| Crystal | Symmetry | System | Theory | Remark | Result |
|---|---|---|---|---|---|
| monoclinic CoSi2Zr2 | C2/m | - | HSE | - | density of states within about 0.2 eV of the Fermi energy 0.480 states/eV per atom |
| VP4 (vanadium tetraphosphide) | - | slab cut parallel to the (001) plane, ~8 Å thick | DFT-LDA | - | density of states within about 0.2 eV of the Fermi energy 0.594 states/eV per atom |
| triclinic MoTi5 (0 0 1) surface | P-1 | slab thickness = 13.2 Å | HSE | - | density of states within about 0.2 eV of the Fermi energy 0.844 states/eV per atom |
| rhombohedral Co4Cu (10-11) surface | R-3m | slab thickness = 8.5 Å | N12 | - | density of states within about 0.2 eV of the Fermi energy 1.128 states/eV per atom; near-EF spin polarization -74.05 %; highest spin magnetic moment among all atomic sites 1.729 μB |
| hexagonal AuInYb (10-10) surface | P-62m | slab thickness = 6.7 Å | HSE | doubtful | density of states within about 0.2 eV of the Fermi energy 0.480 states/eV per atom |
| tetragonal AsS3Sc4 | I4/mmm | - | HSE | - | density of states within about 0.2 eV of the Fermi energy 0.396 states/eV per atom |
| tetragonal InSe4Sn2 (1 1 0) surface | I-42d | slab thickness = 10.4 Å | MS-B86bl | - | density of states within about 0.2 eV of the Fermi energy 0.395 states/eV per atom |
| tetragonal CoIr (0 0 1) surface | I41/amd | slab thickness = 9.3 Å | rVV10 | doubtful | density of states within about 0.2 eV of the Fermi energy 1.379 states/eV per atom; near-EF spin polarization -10.97 %; highest spin magnetic moment among all atomic sites 1.248 μB |
| CrTa3 | - | slab cut parallel to the (110) plane, t ≈ 9 Å, outermost Cr atoms replaced with Mn | r²SCAN | - | density of states within about 0.2 eV of the Fermi energy 0.963 states/eV per atom |
| orthorhombic Au3In4Sb2 | Immm | - | GGA-PBEsol | doubtful | density of states within about 0.2 eV of the Fermi energy 0.288 states/eV per atom |
| trigonal CuNiSb2 (10-10) surface | P-3m1 | slab thickness = 7.0 Å | r²SCAN | - | density of states within about 0.2 eV of the Fermi energy 0.543 states/eV per atom |
| hexagonal GeMn2 | P63/mmc | - | DFT-LDA | - | density of states within about 0.2 eV of the Fermi energy 1.095 states/eV per atom; near-EF spin polarization -16.39 %; highest spin magnetic moment among all atomic sites 1.811 μB |
| ordered ScTa0.5Nb0.5Ge | - | slab cut parallel to the (001) plane, t ≈ 15 Å, outermost Sc atoms replaced with Ti | HISS | - | density of states within about 0.2 eV of the Fermi energy 0.297 states/eV per atom; near-EF spin polarization 61.01 %; highest spin magnetic moment among all atomic sites 1.445 μB |
| RuPt | P-6m2 | - | rMS-RPBEl | - | density of states within about 0.2 eV of the Fermi energy 1.316 states/eV per atom; Fermi velocity averaged over the Fermi surface 3.722 10⁵ m/s |
| PtSeTe | C2/m | (010) surface, 4.0 Å film | r²SCAN | - | density of states within about 0.2 eV of the Fermi energy 0.411 states/eV per atom |
| Mg3RhCu2 | P-3m1 | (10-10) surface, 15.2 Å film | HSE | - | density of states within about 0.2 eV of the Fermi energy 0.323 states/eV per atom |
| SrPdRuGe2 | I-4m2 | (100) surface, 4.2 Å film | optB88-vdW | doubtful | density of states within about 0.2 eV of the Fermi energy 0.606 states/eV per atom |
| IrScYZn | - | slab cut parallel to the (110) plane, ~10 Å thick | r²SCAN | - | density of states within about 0.2 eV of the Fermi energy 0.796 states/eV per atom |
| Co2Al3 | R-3m | (10-11) surface, 4.7 Å film | GGA-PBEsol | - | density of states within about 0.2 eV of the Fermi energy 0.700 states/eV per atom; highest spin magnetic moment among all atomic sites 1.393 μB |
| tetragonal NTaW (1 0 0) surface | P4/nmm | slab thickness = 7.7 Å | HSE | doubtful | density of states within about 0.2 eV of the Fermi energy 0.454 states/eV per atom |
| Sn3P4 | R-3m | (11-20) surface, 8.2 Å film | GGA-PBEsol | doubtful | density of states within about 0.2 eV of the Fermi energy 0.237 states/eV per atom |
| La2Sb | Pnma | (001) surface, 5.2 Å film | GGA-PBEsol | - | density of states within about 0.2 eV of the Fermi energy 1.551 states/eV per atom |
| tetragonal HfNNb2 | P4/nmm | - | DFT-LDA | - | density of states within about 0.2 eV of the Fermi energy 0.813 states/eV per atom |
| tetragonal B2IrLa2N2Rh (0 0 1) surface | P-4m2 | slab thickness = 15.0 Å | r²SCAN | - | density of states within about 0.2 eV of the Fermi energy 0.228 states/eV per atom |